First-principles data

N on O's site next to Ta on Hf's site in HfZrO4 (Pc) (an ordered alloy, in its lowest form at each charge) was studied in r²SCAN (remark: not checked against measurements), where its lowest principal value of the elastic dipole (positive if it expands the crystal) (charge -2, Fermi level at the valence band top) equals 0.9 eV, its middle principal value of the elastic dipole (positive if it expands the crystal) (charge -2, Fermi level at the valence band top) equals 8.2 eV and its highest principal value of the elastic dipole (positive if it expands the crystal) (charge -2, Fermi level at the valence band top) equals 13.4 eV.

Within HSE06, the Be_Si–B_C complex in 4H-SiC (P6₃mc, #186) (in its lowest form at each charge) (remark: the pair may not be bound; not checked against measurements) is found to have a lowest principal value of the elastic dipole (positive if it expands the crystal) (charge -3, Fermi level at the valence band top) of 3.0 eV, a middle principal value of the elastic dipole (positive if it expands the crystal) (charge -3, Fermi level at the valence band top) of 3.3 eV and a highest principal value of the elastic dipole (positive if it expands the crystal) (charge -3, Fermi level at the valence band top) of 14.7 eV.

The Si_Al–Ge_Al complex in corundum (Al₂O₃) (in its lowest form at each charge) was studied in HSE06 (remark: not checked against measurements), where its lowest principal value of the elastic dipole (positive if it expands the crystal) (charge -2, Fermi level at the valence band top) equals 23.1 eV, its middle principal value of the elastic dipole (positive if it expands the crystal) (charge -2, Fermi level at the valence band top) equals 47.2 eV and its highest principal value of the elastic dipole (positive if it expands the crystal) (charge -2, Fermi level at the valence band top) equals 47.2 eV.

The S_O–S_O complex in alpha-quartz SiO₂ (P3₂21, #154) (in its lowest form at each charge) was studied in DD-r2SCAN (remark: the supercell may bias an open shell's anisotropy; not checked against measurements), where its lowest principal value of the elastic dipole (positive if it expands the crystal) (charge +1, Fermi level at the valence band top) equals 0.1 eV, its middle principal value of the elastic dipole (positive if it expands the crystal) (charge +1, Fermi level at the valence band top) equals 3.7 eV and its highest principal value of the elastic dipole (positive if it expands the crystal) (charge +1, Fermi level at the valence band top) equals 15.7 eV.

Within r²SCAN, the Y_Al–B_Al complex in AlN (in its lowest form at each charge) (remark: not checked against measurements) is found to have a lowest principal value of the elastic dipole (positive if it expands the crystal) (charge 0) of -0.5 eV, a middle principal value of the elastic dipole (positive if it expands the crystal) (charge 0) of 5.0 eV and a highest principal value of the elastic dipole (positive if it expands the crystal) (charge 0) of 20.3 eV.

Within HSE06, an Ag_Ga center in GaP (in its lowest form at each charge) (remark: not checked against measurements) is found to have a lowest principal value of the elastic dipole (positive if it expands the crystal) (charge -1, Fermi level at the valence band top) of -2.4 eV, a middle principal value of the elastic dipole (positive if it expands the crystal) (charge -1, Fermi level at the valence band top) of 4.8 eV and a highest principal value of the elastic dipole (positive if it expands the crystal) (charge -1, Fermi level at the valence band top) of 4.8 eV.

The Se_Si–Pt_Si complex in Si (in its lowest form at each charge) was studied in DD-r2SCAN (remark: the spin is unsure), where its lowest principal value of the elastic dipole (positive if it expands the crystal) (charge 0) equals -9.3 eV, its middle principal value of the elastic dipole (positive if it expands the crystal) (charge 0) equals 5.8 eV and its highest principal value of the elastic dipole (positive if it expands the crystal) (charge 0) equals 7.4 eV.

Within DD-r2SCAN, S on O's site next to Ta on Hf's site in monoclinic HfO2 (P21/c) (in its lowest form at each charge) (remark: the supercell may bias an open shell's anisotropy; not checked against measurements) is found to have a lowest principal value of the elastic dipole (positive if it expands the crystal) (charge 0) of -4.3 eV, a middle principal value of the elastic dipole (positive if it expands the crystal) (charge 0) of 4.9 eV and a highest principal value of the elastic dipole (positive if it expands the crystal) (charge 0) of 19.6 eV.

The Oᵢ–Zr_Ga complex in β-Ga₂O₃ (in its lowest form at each charge) was studied in DD-r2SCAN (remark: not checked against measurements), where its lowest principal value of the elastic dipole (positive if it expands the crystal) (charge +1, Fermi level at the valence band top) equals 15.4 eV, its middle principal value of the elastic dipole (positive if it expands the crystal) (charge +1, Fermi level at the valence band top) equals 19.6 eV and its highest principal value of the elastic dipole (positive if it expands the crystal) (charge +1, Fermi level at the valence band top) equals 22.8 eV.

The Fᵢ–Mn_Ga complex in GaN (in its lowest form at each charge) was studied in DD-r2SCAN (remark: not checked against measurements), where its lowest principal value of the elastic dipole (positive if it expands the crystal) (charge 0) equals 6.0 eV, its middle principal value of the elastic dipole (positive if it expands the crystal) (charge 0) equals 8.2 eV and its highest principal value of the elastic dipole (positive if it expands the crystal) (charge 0) equals 13.1 eV.

Within r²SCAN, the Cl_O–Cl_O complex in Cu₂O (Pn3̄m, #224) (in its lowest form at each charge) (remark: the supercell may bias an open shell's anisotropy; not checked against measurements) is found to have a lowest principal value of the elastic dipole (positive if it expands the crystal) (charge +1, Fermi level at the valence band top) of 2.9 eV, a middle principal value of the elastic dipole (positive if it expands the crystal) (charge +1, Fermi level at the valence band top) of 5.7 eV and a highest principal value of the elastic dipole (positive if it expands the crystal) (charge +1, Fermi level at the valence band top) of 10.1 eV.

Within HSE06, a Mnᵢ center in cubic Y₂O₃ (in the lowest form on its migration path) (remark: depends on the cell's size; a rival form or path lies close; the supercell may bias an open shell's anisotropy; not checked against measurements) is found to have a lowest principal value of the elastic dipole (positive if it expands the crystal) (charge +3, Fermi level at the valence band top) of 8.5 eV, a middle principal value of the elastic dipole (positive if it expands the crystal) (charge +3, Fermi level at the valence band top) of 14.2 eV and a highest principal value of the elastic dipole (positive if it expands the crystal) (charge +3, Fermi level at the valence band top) of 16.1 eV.

Within DD-r2SCAN, a Sbᵢ center in rutile SnO₂ (in the lowest form on its migration path) (remark: not checked against measurements) is found to have a lowest principal value of the elastic dipole (positive if it expands the crystal) (charge +3, Fermi level at the valence band top) of 28.6 eV, a middle principal value of the elastic dipole (positive if it expands the crystal) (charge +3, Fermi level at the valence band top) of 36.0 eV and a highest principal value of the elastic dipole (positive if it expands the crystal) (charge +3, Fermi level at the valence band top) of 37.3 eV.

The N_C–Be_C complex in cubic diamond (C) (in its lowest form at each charge) was studied in r²SCAN, where its lowest principal value of the elastic dipole (positive if it expands the crystal) (charge 0) equals 3.8 eV, its middle principal value of the elastic dipole (positive if it expands the crystal) (charge 0) equals 11.4 eV and its highest principal value of the elastic dipole (positive if it expands the crystal) (charge 0) equals 12.6 eV.

Within r²SCAN, Ca on La's site in rhombohedral LaAlO3 (R-3c) (in its lowest form at each charge) (remark: rough, as the host's stress is far from linear; not checked against measurements) is found to have a lowest principal value of the elastic dipole (positive if it expands the crystal) (charge -1, Fermi level at the valence band top) of -2.9 eV, a middle principal value of the elastic dipole (positive if it expands the crystal) (charge -1, Fermi level at the valence band top) of -2.9 eV and a highest principal value of the elastic dipole (positive if it expands the crystal) (charge -1, Fermi level at the valence band top) of -2.4 eV.

Within HSE06, Te on As's site next to a vacancy of Ga in zinc-blende GaAs (F-43m) (in its lowest form at each charge) is found to have a lowest principal value of the elastic dipole (positive if it expands the crystal) (charge -1, Fermi level at the valence band top) of -4.9 eV, a middle principal value of the elastic dipole (positive if it expands the crystal) (charge -1, Fermi level at the valence band top) of -0.8 eV and a highest principal value of the elastic dipole (positive if it expands the crystal) (charge -1, Fermi level at the valence band top) of 0.5 eV.